Calculated properties

Calculations on As4 Ba1 Ca1 Mg4 in P2/m, no. 10 (biaxial ε_∥ = -2.4%, (001) plane) with LAK yield a theoretical smallest direct gap of 1.823 eV.